With r2SCAN, we obtain for post-perovskite MgGeO3 (space group Cmcm) (+1% biaxial strain in the (100) plane) a longest O bond length in the first coordination shell of 2.034 Å and a lattice strain Δd/d0 of the (100) planes of -0.208 %.
With r2SCAN, we obtain for orthorhombic Ca3CdO4 (space group Pmmm, No. 47) (-1% (001) biaxial strain) a longest O bond length in the first coordination shell of 2.395 Å and a lattice strain Δd/d0 of the (001) planes of 0.688 %.
With r2SCAN, we obtain for monoclinic Li2PtO3 (space group C2/m, No. 12) (under an applied pressure of 10 GPa) a longest O bond length in the first coordination shell of 2.095 Å and a volume strain εV of -7.054 %.
With r2SCAN, we obtain for orthorhombic Zr3NiO (space group Cmcm, No. 63) (+0.75% (010) biaxial strain) a longest O bond length in the first coordination shell of 2.327 Å and a lattice strain Δd/d0 of the (010) planes of -0.615 %.
Calculations on α-Bi2SeO5 (+0.8% (100) biaxial strain) with r²SCAN+D3(BJ) yield a longest O bond length in the first coordination shell of 2.448 Å and a lattice strain Δd/d0 of the (100) planes of -0.698 %.
With HSE06, we obtain for orthorhombic AuBiOTe (space group Cmme, No. 67) a longest O bond length in the first coordination shell of 2.365 Å.
Calculations on monoclinic Ba2Nb2O7 (space group C2/m, No. 12) (+3% axial strain in the [010] direction) with r2SCAN yield a longest O bond length in the first coordination shell of 1.931 Å and an average strain perpendicular to the loading direction of -1.171 %.
With r2SCAN, we obtain for paramontroseite VO2 (space group Pnma, No. 62) (-2.4% (010) biaxial strain) a longest O bond length in the first coordination shell of 2.070 Å and a lattice strain Δd/d0 of the (010) planes of 0.558 %.